{"formula": "Zn2WO4", "sg": "C2/c, monoclinic", "xc": "DFT (r2SCAN)", "calculated band gap [eV]": 1.44}
{"formula": "Ba2BiInS5", "sg": "Cmc21, orthorhombic", "case": "In-site Co (Co_In), at the allowed chemical potentials that minimize its formation energy", "xc": "r2SCAN+rVV10 with HSE06 band edges", "remark": "further charges may be stable", "formation energy with Fermi level in mid gap [eV]": 0.27}
{"formula": "Ti3Rh2In3", "sg": "P-62m", "case": "(10-10) surface, ending in In over Rh", "xc": "DFT (r2SCAN)", "work function [eV]": 4.51}
{"formula": "NiCr2S4(20-1) surface", "sg": "C2/m, monoclinic", "case": "top layer S, then Cr", "xc": "DFT (r2SCAN)", "filled surface states above valence top [eV]": 0.15, "tensile surface stress averaged over directions [N/m]": 1.1}
{"formula": "GexV1−xS (x = 0.938)", "sg": "Pnma, orthorhombic", "case": "random alloy", "xc": "r2SCAN+rVV10", "volume [Å³ per atom]": 20.7}
{"formula": "monoclinic ZrO2", "sg": "P21/c", "case": "B on O's site, site 4e at 0.43 0.17 0.66", "xc": "hybrid DFT (HSE06)", "remark": "further charges may be stable", "transition level above valence band (+3/+1) [eV]": 3.68, "transition level below conduction band (+3/+1) [eV]": 1.58, "transition level above valence band (+1/-1) [eV]": 4.48, "transition level below conduction band (+1/-1) [eV]": 0.78, "transition level above valence band (-1/-3) [eV]": 4.72, "transition level below conduction band (-1/-3) [eV]": 0.54}
{"formula": "MgB2C2(011) surface", "sg": "Pnnm, orthorhombic", "case": "top layer C, then B", "xc": "DFT (r2SCAN)", "outer atoms move out from slab middle (C) [Å]": 0.10}
{"formula": "K2GeAs2", "sg": "Ibam", "case": "Ba on K's site, in the growth that favours it most", "xc": "r2SCAN+rVV10 with HSE06 band edges", "formation energy with Fermi level in mid gap [eV]": 0.59}
{"formula": "MgHg2CdTe4", "sg": "I-42m, tetragonal", "case": "missing Mg atom (v_Mg), at the allowed chemical potentials that minimize its formation energy", "xc": "r2SCAN+rVV10 with HSE06 band edges", "remark": "further charges may be stable", "formation energy with Fermi level at valence band top (charge +4) [eV]": 1.51, "formation energy with Fermi level at valence band top (charge +3) [eV]": 1.28, "formation energy with Fermi level at valence band top (charge +2) [eV]": 1.03, "formation energy with Fermi level at valence band top (charge 0) [eV]": 1.34, "formation energy with Fermi level at valence band top (charge -2) [eV]": 2.18}
{"formula": "ZrNbC2(10-11) surface", "sg": "R-3m, rhombohedral", "case": "top layer a half layer of Zr, then C", "xc": "DFT (r2SCAN)", "surface energy [J/m²]": 2.81}
{"formula": "NaSnS2", "sg": "R-3m", "xc": "DFT (r2SCAN)", "calculated band gap [eV]": 0.00}
{"formula": "CH5B9Br5Cs(001) surface", "sg": "P4/nmm, tetragonal", "case": "top layer a half layer of Cs, then Br, from the bulk band edges", "xc": "r2SCAN+rVV10", "ionization potential [eV]": 5.23}